Computed values

HSE12s run on ZrIr2Pd [No. 123], lattice parameters set to ZrIr2Ni values finished: lowest optical phonon at the zone centre (negative if imaginary) = 149.9 cm⁻¹
rev-vdW-DF2 run on B3N2As [No. 21] finished: formation energy = -0.24 eV per atom
GGA-PBEsol run on In2GaAlSb4 [No. 115] (remark: without LO-TO splitting) finished: highest zone-center phonon = 308 cm⁻¹
rVV10 run on SbNTe [P21/c], +2% biaxial strain in the (001) plane finished: lattice constant a = 8.936 Å, lattice constant b = 4.889 Å, lattice constant c = 9.836 Å, density = 4.115 g/cm³, mean distance to the nearest neighbour = 2.241 Å, shortest distance from Te to its first shell of neighbours = 2.808 Å
RS-DDH run on NaLiGeF6 [No. 149] finished: computed smallest direct gap = 12.74 eV
SCAN run on γ-CuBr, pressure: 1.5 GPa finished: computed smallest direct gap = 0.898 eV; vs experimental value: CuBr (F-43m) at ambient pressure: band gap 3.08 eV
WC run on SrMgO4 [No. 5] finished: formation energy = -1.73 eV per atom
HSE run on Bi2O2Te [No. 139], uniaxial strain ε = +3% along [001] finished: density of states within about 0.2 eV of the Fermi level = 0.035 states/eV per atom, energy relative to the unstrained cell = 4.996 meV/atom, uniaxial stress, positive in tension = 2.600 GPa
MS-B86bl run on GeP [No. 187] (remark: doubtful: it includes the strain energy of another functional's geometry) finished: energy relative to the P-3m1 structure = 282.7 meV/atom
RS-DDH run on SrSnN2 [No. 122] finished: computed smallest direct gap = 2.326 eV
r²SCAN run on Zr3TaC2N2 [No. 166], ε_biax = +3% in the (0001) plane finished: volume = 12.5 Å³ per atom
PET-MAD-S 1.6 (machine-learned potential) run on ZnSn4Se5 [No. 79] finished: formation energy = -0.43 eV per atom
GGA-PBEsol run on CdO [No. 223] finished: computed band gap = 0.26 eV; vs experimental value: CdO (Fm-3m): optical gap 2.1 eV (mostly optical data, may exceed electronic gap)
r2SCAN+SOC run on Sc2Se2Te [No. 71] (remark: doubtful: it includes the strain energy of another functional's geometry) finished: formation energy = -1.78 eV per atom
r²SCAN run on RbCaSb [No. 129] finished: volume = 41.3 Å³ per atom
r²SCAN run on Pb2OFBr [Cmme] finished: formation energy = -1.73 eV per atom